a (110)-oriented tetragonal Mg8La surface (I4/mmm, No. 139) (film thickness 6.8 Å) was studied in HSE06, where its electron work function equals 3.4 eV.
monoclinic FePd3Cu (C2/m, No. 12) was studied in PBEsol, where its net magnetization equals 0.7 Bohr magnetons per atom.
Within r2SCAN, monoclinic Zr2CoSi2 (C2/m, No. 12) is found to have a V/N of 16 Å3/atom.
Within MS0, a substitutional Sb impurity at the Ti site in tetragonal Li2Ag2TiS4 (I-42m, No. 121) (substituted fraction x = 1/4) is found to have a net spin magnetization integrated over the cell of 1 Bohr magnetons and a maximum local spin moment of 0.146 Bohr magnetons.
Within r²SCAN+rVV10, tetragonal La3Cu2BiO8 (P4mm, No. 99) (remark: doubtful: the average over energy may be far from the value at the Fermi level itself, and can even change the other way) is found to have a DOS within ~0.4 eV of EF of 0.171 states/eV per atom.
a (010)-oriented orthorhombic BaCu2P4 surface (Fddd, No. 70) (film thickness 5.0 Å) was studied in PBEsol, where its surface energy per unit area equals 0.8 J m-2.
a (101)-oriented tetragonal La3Ti2N6 surface (I4/mmm, No. 139) (film thickness 3.9 Å) was studied in LDA, where its DOS within ~0.2 eV of EF equals 0.593 states/eV per atom.
The (110) surface of RhCoZnAl (F-43m) (10.3 Å film) was studied in HSE12s, where its computed band gap equals 0.0 eV.